DFT results

When ordered Mg0.6Zn0.4Se (No. 166) is calculated with r²SCAN, the formation energy is -1.1 eV/atom.

We ran PBEsol on Ga4N3P (Pm) and found that its formation energy is -0.4 eV/atom.

We ran PBEsol on Ag2Al2Se2TeS (No. 1) (remark: without LO-TO splitting) and found that its top zone-centre optical mode is 401 cm-1.

We ran RPA@r2SCAN on HfTiGe2C4 (No. 156) and found that its formation energy is 0.2 eV/atom.

When Y5N4 (R-3m) is calculated with optB88-vdW, the average DOS within approximately ±0.2 eV of the Fermi level is 0.273 states/eV per atom.

When Sr2MnSnO6 (No. 87) is calculated with r²SCAN, the average volume per atom is 12 Å3/atom.

When CsTaOI3Br (No. 1) is calculated with HSE06+D3(BJ), the average volume per atom is 32 Å3/atom.

We ran PBEsol on GaPSSe3 (No. 1) and found that its speed of sound (shear waves, polycrystal) is 1.880 km/s and its Debye temperature from elastic wave velocities is 213.1 K.